Relaxed structures from a DFT study of these cases:
- HfCl4 adsorbed on a full inhibitor layer of butanal (bound by butanal → C4H7O* + ½ H2; 5.4 per nm²) on bare Pt(111)
- HfCl4 adsorbed on a full inhibitor layer of butanal (bound by butanal → C4H7O* + ½ H2; 5.4 per nm²), less one molecule per cell, on bare Pt(111)

They can include metastable forms and reference structures, such as a clean host or a free molecule. Learned potentials proposed many of the starting structures, and made any amorphous part.

A slab (C36Cl4H63HfO9Pt100), relaxed in r2SCAN+rVV10 with the first 50 atoms held:
213
Lattice="13.878 0 0 -6.939 12.0187 0 0 0 30" pbc="T T F"
Pt 0 1.602 6
Pt 2.776 1.602 6
Pt 5.551 1.602 6
Pt 8.327 1.602 6
Pt 11.102 1.602 6
Pt -1.388 4.006 6
Pt 1.388 4.006 6
Pt 4.163 4.006 6
Pt 6.939 4.006 6
Pt 9.715 4.006 6
Pt -2.776 6.41 6
Pt 0 6.41 6
Pt 2.776 6.41 6
Pt 5.551 6.41 6
Pt 8.327 6.41 6
Pt -4.163 8.814 6
Pt -1.388 8.814 6
Pt 1.388 8.814 6
Pt 4.163 8.814 6
Pt 6.939 8.814 6
Pt -5.551 11.217 6
Pt -2.776 11.217 6
Pt 0 11.217 6
Pt 2.776 11.217 6
Pt 5.551 11.217 6
Pt 1.388 0.801 8.266
Pt 4.163 0.801 8.266
Pt 6.939 0.801 8.266
Pt 9.715 0.801 8.266
Pt 12.49 0.801 8.266
Pt 0 3.205 8.266
Pt 2.776 3.205 8.266
Pt 5.551 3.205 8.266
Pt 8.327 3.205 8.266
Pt 11.102 3.205 8.266
Pt -1.388 5.609 8.266
Pt 1.388 5.609 8.266
Pt 4.163 5.609 8.266
Pt 6.939 5.609 8.266
Pt 9.715 5.609 8.266
Pt -2.776 8.012 8.266
Pt 0 8.012 8.266
Pt 2.776 8.012 8.266
Pt 5.551 8.012 8.266
Pt 8.327 8.012 8.266
Pt -4.163 10.416 8.266
Pt -1.388 10.416 8.266
Pt 1.388 10.416 8.266
Pt 4.163 10.416 8.266
Pt 6.939 10.416 8.266
Pt 2.793 0.009 10.5
Pt 5.58 0.002 10.529
Pt 8.381 0.009 10.483
Pt 11.151 0.006 10.547
Pt 1.433 2.431 10.5
Pt 4.234 2.409 10.52
Pt 6.981 2.401 10.502
Pt 12.502 2.367 10.509
Pt -2.748 4.771 10.487
Pt 0.059 4.798 10.511
Pt 2.801 4.823 10.532
Pt 5.581 4.846 10.513
Pt 8.391 4.784 10.513
Pt -4.123 7.226 10.513
Pt -1.351 7.191 10.513
Pt 1.459 7.234 10.532
Pt 6.955 7.2 10.509
Pt -2.734 9.621 10.515
Pt 0.058 9.578 10.535
Pt 5.573 9.599 10.515
Pt 4.23 7.242 10.635
Pt -5.488 9.623 10.564
Pt 2.823 9.582 10.589
Pt -6.902 11.977 10.562
Pt 9.747 2.389 10.651
Pt 0.11 1.635 12.747
Pt 2.872 1.666 12.744
Pt -1.263 3.989 12.72
Pt 7.005 4.048 12.739
Pt 8.366 6.425 12.725
Pt 7.075 8.809 12.745
Pt 0.109 11.21 12.728
Pt 2.831 11.224 12.747
Pt 4.229 4.03 12.764
Pt -2.602 6.358 12.761
Pt 0.129 6.405 12.76
Pt 2.861 6.421 12.81
Pt -1.276 8.834 12.796
Pt 5.724 11.236 12.816
Pt -2.644 11.268 12.785
Pt 5.643 1.65 12.902
Pt 8.458 1.655 12.864
Pt -4.038 8.762 12.902
Pt 11.218 1.608 13.045
Pt 1.48 4.009 13.027
Pt 9.792 4.069 12.986
Pt -5.39 11.252 12.952
Pt 5.618 6.403 13.057
Pt 1.475 8.809 13.071
Pt 4.287 8.864 13.079
C 6.309 1.609 14.72
C 10.032 4.802 14.776
C -3.414 8.632 14.754
C 4.747 9.595 14.825
C -4.743 11.545 14.777
O 7.537 1.534 14.898
O -3.05 5.735 14.94
O 5.386 10.669 14.854
C 11.511 1.553 14.998
C 1.409 3.788 15.008
C 5.807 6.186 15.011
O -2.212 8.698 14.984
C 1.272 8.669 15.034
O -3.542 11.403 15.011
H -0.441 4.848 15.153
H -0.253 10.164 15.159
H 4.551 4.525 15.378
H 3.725 6.044 15.423
H 3.254 11.941 15.356
H 0.69 0.792 15.506
O 12.488 2.064 15.493
O 2.119 2.989 15.563
O 6.801 6.553 15.594
H 8.916 7.499 15.58
O 1.693 7.711 15.635
H 4.516 2.253 15.659
H 8.864 3.299 15.746
C 0.47 4.713 15.748
H 0.973 5.688 15.727
H 9.559 1.467 15.794
C 4.648 5.553 15.758
C -4.419 8.412 15.846
H -5.181 9.196 15.77
C 0.584 9.807 15.768
H 1.296 10.644 15.792
C 10.466 0.861 15.852
C 5.394 1.647 15.904
C 9.222 4.309 15.942
H 8.326 4.947 15.93
H 7.403 11.142 15.901
C -5.709 11.924 15.86
H 5.003 0.626 16.001
H 4.015 8.013 16.077
C 4.37 9.035 16.17
H 3.492 9.626 16.472
H 6.468 3.115 17.039
H 6.253 8.444 17.009
H 2.601 0.969 17.105
H -0.567 3.463 17.142
H -0.501 8.508 17.074
H 5.932 10.163 17.132
C 1.875 0.161 17.215
C 6.088 2.099 17.182
C 0.131 4.301 17.177
H -3.068 7.53 17.25
C -3.826 8.318 17.244
C 5.472 9.178 17.224
C 0.115 9.406 17.163
H -1.558 10.776 17.206
H 11.772 0.005 17.326
C 10.897 0.66 17.298
H 6.968 1.474 17.346
H 10.864 3.839 17.251
C 9.944 4.431 17.282
C 4.796 5.597 17.275
H 10.254 5.468 17.423
H -1.32 5.896 17.383
H -3.302 9.245 17.493
H -4.506 11.294 17.535
H 3.03 4.407 17.638
H 5.531 4.855 17.597
H 5.209 6.562 17.567
H 11.227 1.617 17.711
H 1.026 3.942 17.688
H 2.745 6.143 17.693
H 0.977 9.133 17.781
C -0.684 10.522 17.814
H 2.507 11.129 17.791
H 0.213 1.368 17.893
C -0.475 5.473 17.934
H -0.083 11.426 17.932
C 3.459 5.358 17.958
H 8.342 7.181 17.95
C 9.769 0.092 18.147
H 8.895 0.746 18.122
H 0.257 6.273 18.071
H 4.267 2.637 18.232
C 0.828 0.539 18.253
H 8.757 2.947 18.333
C 8.961 8.026 18.265
C 5.163 2.033 18.386
C 9.063 3.99 18.441
H 8.302 8.887 18.402
H 8.155 4.596 18.495
H 7.099 11.719 18.47
H 4.84 1.006 18.571
C 4.935 9.002 18.639
H 4.361 8.08 18.746
H -1.04 10.228 18.803
H -0.834 5.167 18.919
H 4.276 9.83 18.909
H 3.559 5.338 19.045
H 1.291 0.844 19.193
H 9.382 7.763 19.24
H 3.132 12.001 19.191
H 5.661 2.396 19.288
H 9.589 4.088 19.393
H 5.75 8.973 19.366
Cl -1.689 7.705 20.347
Cl -3.705 10.886 20.381
Hf -3.13 9.009 21.582
Cl 8.871 7.824 22.201
Cl -2.037 9.682 23.49

A slab (C36Cl4H63HfO9Pt100), relaxed in r2SCAN+rVV10 with the first 50 atoms held:
213
Lattice="13.878 0 0 -6.939 12.0187 0 0 0 30" pbc="T T F"
Pt 0 1.602 6
Pt 2.776 1.602 6
Pt 5.551 1.602 6
Pt 8.327 1.602 6
Pt 11.102 1.602 6
Pt -1.388 4.006 6
Pt 1.388 4.006 6
Pt 4.163 4.006 6
Pt 6.939 4.006 6
Pt 9.715 4.006 6
Pt -2.776 6.41 6
Pt 0 6.41 6
Pt 2.776 6.41 6
Pt 5.551 6.41 6
Pt 8.327 6.41 6
Pt -4.163 8.814 6
Pt -1.388 8.814 6
Pt 1.388 8.814 6
Pt 4.163 8.814 6
Pt 6.939 8.814 6
Pt -5.551 11.217 6
Pt -2.776 11.217 6
Pt 0 11.217 6
Pt 2.776 11.217 6
Pt 5.551 11.217 6
Pt 1.388 0.801 8.266
Pt 4.163 0.801 8.266
Pt 6.939 0.801 8.266
Pt 9.715 0.801 8.266
Pt 12.49 0.801 8.266
Pt 0 3.205 8.266
Pt 2.776 3.205 8.266
Pt 5.551 3.205 8.266
Pt 8.327 3.205 8.266
Pt 11.102 3.205 8.266
Pt -1.388 5.609 8.266
Pt 1.388 5.609 8.266
Pt 4.163 5.609 8.266
Pt 6.939 5.609 8.266
Pt 9.715 5.609 8.266
Pt -2.776 8.012 8.266
Pt 0 8.012 8.266
Pt 2.776 8.012 8.266
Pt 5.551 8.012 8.266
Pt 8.327 8.012 8.266
Pt -4.163 10.416 8.266
Pt -1.388 10.416 8.266
Pt 1.388 10.416 8.266
Pt 4.163 10.416 8.266
Pt 6.939 10.416 8.266
Pt 2.795 0.01 10.499
Pt 5.581 0.002 10.531
Pt 8.382 0.008 10.483
Pt 11.152 0.007 10.546
Pt 1.436 2.432 10.499
Pt 4.237 2.41 10.52
Pt 6.983 2.4 10.502
Pt 12.503 2.368 10.508
Pt -2.745 4.771 10.486
Pt 0.062 4.799 10.51
Pt 2.804 4.824 10.532
Pt 5.585 4.846 10.512
Pt 8.394 4.784 10.512
Pt -4.12 7.227 10.512
Pt -1.348 7.192 10.514
Pt 1.461 7.234 10.532
Pt 6.957 7.201 10.509
Pt -2.731 9.622 10.516
Pt 0.059 9.577 10.538
Pt 5.574 9.6 10.514
Pt 4.231 7.242 10.634
Pt -5.485 9.624 10.561
Pt 2.824 9.582 10.588
Pt -6.9 11.978 10.561
Pt 9.749 2.389 10.651
Pt 0.115 1.636 12.745
Pt 2.877 1.669 12.743
Pt -1.256 3.991 12.72
Pt 7.011 4.05 12.739
Pt 8.372 6.427 12.723
Pt 7.08 8.811 12.744
Pt 0.116 11.213 12.73
Pt 2.835 11.225 12.746
Pt 4.235 4.034 12.764
Pt -2.595 6.359 12.759
Pt 0.135 6.406 12.761
Pt 2.866 6.424 12.812
Pt -1.269 8.838 12.8
Pt 5.727 11.238 12.814
Pt -2.637 11.274 12.787
Pt 5.65 1.653 12.904
Pt 8.466 1.657 12.864
Pt -4.033 8.763 12.898
Pt -5.386 11.254 12.947
Pt 11.224 1.611 13.045
Pt 1.487 4.011 13.024
Pt 9.799 4.07 12.987
Pt 5.623 6.405 13.055
Pt 1.481 8.809 13.072
Pt 4.293 8.867 13.079
C 6.322 1.609 14.719
C -3.402 8.634 14.746
C 10.036 4.809 14.775
C 4.756 9.596 14.824
C -4.729 11.543 14.767
O 7.551 1.535 14.895
O -3.044 5.742 14.935
O 5.392 10.672 14.854
C 11.531 1.55 14.997
C 1.425 3.781 15.002
C 5.819 6.189 15.008
O -2.197 8.701 14.971
C 1.284 8.664 15.034
O -3.524 11.406 14.992
H -0.422 4.845 15.162
H -0.241 10.159 15.168
H 4.572 4.522 15.375
H 3.74 6.038 15.43
H 3.247 11.961 15.36
H 0.708 0.782 15.514
O 12.52 2.041 15.485
O 2.136 2.977 15.552
O 6.813 6.561 15.588
H 8.914 7.515 15.568
O 1.707 7.705 15.632
H 4.534 2.251 15.67
H 8.843 3.324 15.742
H 0.997 5.677 15.736
H 9.584 1.497 15.81
C 0.491 4.703 15.752
C 4.667 5.548 15.758
C -4.399 8.411 15.845
H -5.145 9.212 15.791
C 0.598 9.799 15.773
H 1.311 10.635 15.797
C 10.48 0.874 15.857
C 5.412 1.643 15.908
C 9.232 4.321 15.946
H 7.427 11.131 15.902
C -5.687 11.914 15.86
H 5.02 0.622 16.002
H 8.354 4.985 15.96
H 4.036 8.008 16.076
C 4.386 9.032 16.17
H 3.506 9.617 16.476
H 6.493 3.104 17.046
H 6.276 8.451 17.001
H 2.63 0.956 17.099
H -0.544 3.446 17.143
H -0.485 8.499 17.08
H 5.944 10.167 17.125
C 1.906 0.146 17.211
C 6.113 2.088 17.185
H 10.889 3.793 17.213
C 0.16 4.28 17.179
H -3.045 7.484 17.215
C -3.795 8.279 17.235
C 5.491 9.179 17.22
C 0.134 9.396 17.168
H -1.538 10.767 17.227
C 10.921 0.657 17.299
H 6.993 1.461 17.341
C 9.981 4.403 17.273
C 4.823 5.587 17.275
H 4.854 12.017 17.313
H 10.315 5.43 17.428
H -1.284 5.878 17.42
H -3.261 9.196 17.502
H -4.47 11.279 17.523
H 3.063 4.392 17.644
H 5.562 4.847 17.59
H 5.235 6.553 17.567
H 11.257 1.609 17.72
H 1.057 3.91 17.679
H 2.773 6.126 17.705
H 0.998 9.119 17.782
C -0.658 10.513 17.826
H 2.533 11.123 17.788
H 0.25 1.349 17.909
H 8.368 7.14 17.926
H -0.055 11.416 17.937
C 3.491 5.343 17.964
C -0.432 5.447 17.954
H 8.923 0.737 18.136
H 0.304 6.244 18.087
C 9.798 0.083 18.15
H 4.298 2.624 18.247
C 0.866 0.518 18.259
H 8.785 2.924 18.32
C 8.997 7.972 18.257
C 5.194 2.017 18.394
C 9.115 3.958 18.441
H 8.345 8.835 18.419
H 8.22 4.581 18.525
H -6.739 11.696 18.475
H 4.869 0.989 18.574
C 4.963 9.002 18.637
H 4.407 8.069 18.752
H -1.006 10.221 18.819
H -0.778 5.134 18.942
H 4.289 9.818 18.905
H 3.597 5.32 19.051
H 1.336 0.817 19.197
H 9.423 7.682 19.222
H 3.167 11.984 19.191
H 5.698 2.374 19.295
H 9.661 4.027 19.384
H 5.781 8.992 19.361
Cl -1.648 7.674 20.333
Cl -3.675 10.849 20.367
Hf -3.078 8.982 21.574
Cl 8.934 7.788 22.212
Cl -1.97 9.67 23.467

A slab (C36Cl4H63HfO9Pt100), relaxed in r2SCAN+rVV10 with the first 50 atoms held:
213
Lattice="13.878 0 0 -6.939 12.0187 0 0 0 30" pbc="T T F"
Pt 0 1.602 6
Pt 2.776 1.602 6
Pt 5.551 1.602 6
Pt 8.327 1.602 6
Pt 11.102 1.602 6
Pt -1.388 4.006 6
Pt 1.388 4.006 6
Pt 4.163 4.006 6
Pt 6.939 4.006 6
Pt 9.715 4.006 6
Pt -2.776 6.41 6
Pt 0 6.41 6
Pt 2.776 6.41 6
Pt 5.551 6.41 6
Pt 8.327 6.41 6
Pt -4.163 8.814 6
Pt -1.388 8.814 6
Pt 1.388 8.814 6
Pt 4.163 8.814 6
Pt 6.939 8.814 6
Pt -5.551 11.217 6
Pt -2.776 11.217 6
Pt 0 11.217 6
Pt 2.776 11.217 6
Pt 5.551 11.217 6
Pt 1.388 0.801 8.266
Pt 4.163 0.801 8.266
Pt 6.939 0.801 8.266
Pt 9.715 0.801 8.266
Pt 12.49 0.801 8.266
Pt 0 3.205 8.266
Pt 2.776 3.205 8.266
Pt 5.551 3.205 8.266
Pt 8.327 3.205 8.266
Pt 11.102 3.205 8.266
Pt -1.388 5.609 8.266
Pt 1.388 5.609 8.266
Pt 4.163 5.609 8.266
Pt 6.939 5.609 8.266
Pt 9.715 5.609 8.266
Pt -2.776 8.012 8.266
Pt 0 8.012 8.266
Pt 2.776 8.012 8.266
Pt 5.551 8.012 8.266
Pt 8.327 8.012 8.266
Pt -4.163 10.416 8.266
Pt -1.388 10.416 8.266
Pt 1.388 10.416 8.266
Pt 4.163 10.416 8.266
Pt 6.939 10.416 8.266
Pt 2.814 0.023 10.532
Pt 11.171 0.044 10.518
Pt -1.349 2.4 10.487
Pt 1.438 2.45 10.477
Pt 4.221 2.394 10.516
Pt 6.961 2.379 10.49
Pt -2.742 4.797 10.502
Pt 5.582 4.848 10.497
Pt 8.351 4.785 10.521
Pt 2.768 4.87 10.521
Pt -1.369 7.206 10.524
Pt 6.934 7.212 10.504
Pt -4.134 7.251 10.515
Pt -2.757 9.638 10.547
Pt 0.06 9.631 10.513
Pt 5.574 9.61 10.516
Pt -6.877 11.969 10.549
Pt 1.412 12.014 10.491
Pt 9.77 2.42 10.564
Pt 0.035 4.82 10.596
Pt 1.398 7.261 10.574
Pt 4.205 7.259 10.606
Pt -5.485 9.625 10.581
Pt 2.837 9.607 10.56
Pt -1.355 11.998 10.626
Pt 0.123 1.611 12.685
Pt 4.212 4.086 12.689
Pt 8.319 6.446 12.703
Pt 7.057 8.818 12.744
Pt -1.316 8.868 12.713
Pt 2.912 11.307 12.7
Pt 8.44 1.611 12.753
Pt 2.87 1.667 12.766
Pt -1.222 4.019 12.794
Pt 6.988 4.003 12.778
Pt -2.679 6.379 12.762
Pt 2.854 6.52 12.824
Pt 5.729 11.258 12.809
Pt 9.719 4.069 12.898
Pt 0.125 6.514 12.869
Pt -2.617 11.294 12.883
Pt 5.657 1.637 12.954
Pt 11.213 1.67 12.957
Pt 1.514 4.046 12.994
Pt 5.567 6.42 13.042
Pt -4.035 8.74 13.027
Pt 1.506 8.918 13.008
Pt -5.391 11.221 12.971
Pt 0.128 11.228 12.964
Pt 4.291 8.905 13.09
C 0.816 10.128 14.578
C 9.898 4.76 14.718
C 11.692 2.234 14.757
C 5.876 2.302 14.772
C 1.826 3.35 14.794
C 4.805 9.623 14.827
O 5.391 10.727 14.845
C -4.684 11.407 14.773
O 2.434 2.27 14.887
O -1.598 3.325 14.863
O 6.518 3.355 14.894
O -3.269 5.753 14.882
O -3.451 11.357 14.912
C 5.783 6.11 14.978
C -3.768 8.529 14.953
H 2.64 11.249 14.951
Cl -0.343 6.447 15.177
O -0.135 9.538 15.252
O 6.893 6.22 15.446
H 8.658 7.221 15.545
O -2.647 8.543 15.484
H 8.066 8.825 15.465
C 1.805 10.803 15.512
H 4.395 4.671 15.64
H 3.746 6.289 15.648
H 0.724 0.428 15.737
H 9.022 3.084 15.69
H 11.322 0.415 15.797
H 8.166 4.579 15.81
C 8.926 8.246 15.817
H 5.424 0.586 15.941
H 8.103 0.806 15.889
H 4.203 1.805 15.893
C 9.172 4.15 15.876
H 0.269 4.179 15.909
C 4.639 5.71 15.901
C 11.364 1.479 16.018
C 5.285 1.667 15.994
C 1.34 4.014 16.043
C -5.542 11.619 15.985
H 1.766 5.023 16.075
H 2.2 10 16.14
H -6.203 10.75 16.075
H 5.434 8.223 16.188
H 3.689 8.395 16.176
C 4.624 8.96 16.159
H 10.343 1.78 16.281
C 1.115 11.852 16.395
H 0.061 11.59 16.467
Hf -0.898 8.366 16.716
H -0.602 1.294 16.937
H -1.324 2.872 17.122
H 2.682 0.823 17.173
C 12.336 1.804 17.152
H 1.185 2.242 17.221
H 5.598 3.366 17.241
C 9.781 4.47 17.231
H 4.01 10.722 17.204
H 6.896 2.213 17.299
C 5.807 2.298 17.281
C 1.6 3.243 17.326
H 10.808 4.102 17.278
H 9.865 5.552 17.328
C -4.703 8.346 17.314
C 4.745 9.927 17.34
H 5.723 10.416 17.303
H -3.902 11.155 17.287
C -4.728 11.863 17.251
C 5.069 5.855 17.361
H 2.676 3.106 17.462
H 5.963 5.25 17.521
H 5.397 6.88 17.524
H -3.862 7.706 17.579
Cl 1.316 8.117 17.639
H -4.401 9.357 17.58
H 9.639 0.254 17.836
C 1.669 11.924 17.81
H 7.696 6.892 17.929
H 7.092 8.546 17.855
C 7.958 7.934 18.119
Cl -1.592 10.144 18.126
H 3.09 6.088 18.204
Cl -1.663 6.614 18.179
H 8.863 2.822 18.318
H 1.631 10.941 18.284
H 8.013 0.585 18.424
C 8.955 3.91 18.378
H -0.106 3.992 18.436
H 7.943 4.323 18.373
H 3.756 4.458 18.377
C 4.003 5.519 18.383
C 11.863 1.431 18.547
C 0.979 3.927 18.535
C -5.547 11.766 18.529
H 0.605 0.502 18.576
C 5.22 1.709 18.553
H 4.132 1.811 18.581
H -6.024 10.787 18.622
H 11.716 0.356 18.662
H 5.452 0.649 18.652
H 1.336 4.95 18.654
C 4.529 9.282 18.702
H 10.924 1.93 18.794
H 3.556 8.793 18.759
H 5.293 8.54 18.935
H 8.141 8.055 19.188
H 12.602 1.743 19.288
H 9.414 4.155 19.338
H 5.62 2.228 19.427
H 4.353 5.765 19.389
H -4.906 11.904 19.402
H 1.205 3.378 19.451
H 4.565 10.041 19.486

A slab (C36Cl4H63HfO9Pt100), relaxed in r2SCAN+rVV10 with the first 50 atoms held:
213
Lattice="13.878 0 0 -6.939 12.0187 0 0 0 30" pbc="T T F"
Pt 0 1.602 6
Pt 2.776 1.602 6
Pt 5.551 1.602 6
Pt 8.327 1.602 6
Pt 11.102 1.602 6
Pt -1.388 4.006 6
Pt 1.388 4.006 6
Pt 4.163 4.006 6
Pt 6.939 4.006 6
Pt 9.715 4.006 6
Pt -2.776 6.41 6
Pt 0 6.41 6
Pt 2.776 6.41 6
Pt 5.551 6.41 6
Pt 8.327 6.41 6
Pt -4.163 8.814 6
Pt -1.388 8.814 6
Pt 1.388 8.814 6
Pt 4.163 8.814 6
Pt 6.939 8.814 6
Pt -5.551 11.217 6
Pt -2.776 11.217 6
Pt 0 11.217 6
Pt 2.776 11.217 6
Pt 5.551 11.217 6
Pt 1.388 0.801 8.266
Pt 4.163 0.801 8.266
Pt 6.939 0.801 8.266
Pt 9.715 0.801 8.266
Pt 12.49 0.801 8.266
Pt 0 3.205 8.266
Pt 2.776 3.205 8.266
Pt 5.551 3.205 8.266
Pt 8.327 3.205 8.266
Pt 11.102 3.205 8.266
Pt -1.388 5.609 8.266
Pt 1.388 5.609 8.266
Pt 4.163 5.609 8.266
Pt 6.939 5.609 8.266
Pt 9.715 5.609 8.266
Pt -2.776 8.012 8.266
Pt 0 8.012 8.266
Pt 2.776 8.012 8.266
Pt 5.551 8.012 8.266
Pt 8.327 8.012 8.266
Pt -4.163 10.416 8.266
Pt -1.388 10.416 8.266
Pt 1.388 10.416 8.266
Pt 4.163 10.416 8.266
Pt 6.939 10.416 8.266
Pt 2.811 0.015 10.539
Pt 11.163 0.006 10.504
Pt -1.372 2.392 10.483
Pt 1.412 2.414 10.508
Pt 4.219 2.381 10.522
Pt 6.966 2.39 10.488
Pt -2.76 4.789 10.483
Pt 0.062 4.812 10.547
Pt 2.793 4.837 10.534
Pt 5.578 4.843 10.495
Pt 8.392 4.783 10.51
Pt -4.146 7.249 10.513
Pt -1.345 7.208 10.472
Pt 6.95 7.184 10.526
Pt -2.769 9.631 10.544
Pt 0.07 9.617 10.511
Pt 5.581 9.584 10.501
Pt 1.408 12.015 10.517
Pt 9.742 2.372 10.616
Pt 1.415 7.236 10.586
Pt 4.218 7.233 10.625
Pt -5.496 9.622 10.588
Pt 2.838 9.573 10.553
Pt -6.874 11.978 10.565
Pt -1.351 11.983 10.607
Pt 0.075 1.638 12.745
Pt 4.243 4.046 12.727
Pt -1.317 4.059 12.719
Pt 7.001 4.051 12.718
Pt -2.717 6.409 12.704
Pt -1.352 8.838 12.695
Pt 7.053 8.762 12.75
Pt 2.888 11.243 12.687
Pt 2.874 1.677 12.785
Pt 8.444 1.668 12.844
Pt 8.363 6.385 12.759
Pt 0.099 6.495 12.839
Pt 2.854 6.486 12.839
Pt 5.72 11.165 12.775
Pt 5.664 1.63 12.899
Pt 11.208 1.591 12.934
Pt 0.119 11.157 12.946
Pt -2.643 11.272 12.861
Pt 1.48 4.053 12.968
Pt 9.789 4.052 12.981
Pt -4.08 8.719 13.042
Pt 1.49 8.867 13.035
Pt -5.395 11.21 12.985
Pt 5.582 6.365 13.112
Pt 4.286 8.838 13.093
C 0.764 10.072 14.607
C 11.97 1.507 14.726
C 6.338 1.667 14.713
O -0.676 1.62 14.829
C 1.727 3.353 14.778
C 4.818 9.546 14.831
O 5.4 10.649 14.846
C -4.67 11.392 14.787
O 7.572 1.714 14.852
O 2.391 2.314 14.907
C 10.238 4.143 14.898
O -3.433 11.363 14.901
C -3.868 8.471 14.964
H 2.576 11.169 14.979
C 5.688 5.99 15.054
Cl -0.711 6.421 15.083
O 11.407 4.128 15.218
O -0.226 9.519 15.248
H 7.933 8.619 15.409
H 8.285 4.717 15.522
O -2.769 8.549 15.536
H 4.259 4.534 15.605
O 6.759 6.098 15.602
H 3.608 6.153 15.585
H 8.644 7.07 15.604
C 1.8 10.65 15.561
H 4.492 2.067 15.677
H 0.037 4.13 15.727
H 0.66 0.277 15.8
C 8.828 8.131 15.815
C 5.455 1.614 15.92
H 10.192 1.744 15.866
C 9.131 4.157 15.92
C 4.484 5.572 15.893
H 10.986 0.199 15.984
C 11.17 1.277 15.973
H 8.772 3.123 15.98
C 1.091 3.982 15.977
H 2.26 9.77 16.017
C -5.508 11.553 16.021
H 5.232 0.548 16.074
H 1.492 4.998 16.08
H -6.06 10.614 16.149
H 5.471 8.146 16.196
H 3.725 8.279 16.159
C 4.646 8.866 16.157
H 8.495 0.557 16.456
H 0.13 11.585 16.543
Hf -1.012 8.341 16.705
C 1.213 11.565 16.658
H 6.271 3.295 16.958
H 2.673 0.883 17.112
H 0.777 2.192 17.077
H 12.189 2.768 17.09
C 11.912 1.722 17.226
C 6.091 2.235 17.157
H 9.815 5.731 17.195
H 4.006 10.631 17.176
H 12.845 1.16 17.289
H 7.071 1.79 17.326
C 1.223 3.17 17.254
C 9.588 4.669 17.279
C 9.039 8.364 17.306
C 4.725 9.83 17.342
H -3.836 11.235 17.335
C -4.689 11.908 17.258
C 4.811 5.698 17.384
Cl 1.242 7.858 17.402
H 5.706 10.315 17.351
H 2.278 2.981 17.463
H 10.535 4.198 17.547
H -4.513 9.39 17.476
H 5.647 5.037 17.612
H 5.187 6.704 17.567
H -4.023 7.737 17.661
H 6.974 8.737 17.803
H 7.448 7.049 17.958
H 7.604 4.893 18.131
H 2.804 6.053 18.116
C 7.785 8.075 18.107
Cl -1.635 10.149 18.122
C 1.533 11.23 18.109
H 4.22 2.439 18.242
H -0.507 4.022 18.249
Cl -1.778 6.665 18.24
H 3.34 4.383 18.28
C 3.662 5.42 18.33
H 2.597 11.298 18.32
H 10.1 1.914 18.416
C 5.229 2.053 18.396
C 0.554 3.852 18.436
C 8.566 4.444 18.381
H 1.198 10.238 18.395
H 0.601 0.539 18.533
C 11.125 1.549 18.514
C -5.503 11.854 18.542
H 8.394 3.38 18.56
H 0.989 4.832 18.637
H 5.142 0.995 18.652
H 3.443 8.716 18.69
C 4.432 9.176 18.684
H -5.914 10.855 18.709
H 11.076 0.503 18.818
H 1.029 11.949 18.762
H 5.164 8.407 18.936
H 7.955 8.23 19.174
H 11.597 2.106 19.326
H 5.658 2.579 19.252
H 0.648 3.246 19.34
H 8.911 4.89 19.316
H 2.063 0.08 19.402
H 3.969 5.616 19.36
H 4.458 9.923 19.481
